Simulation summary

hexagonal Zr3SiC2 (space group #194) by DFT (r2SCAN) => ΔHf -0.92 eV per atom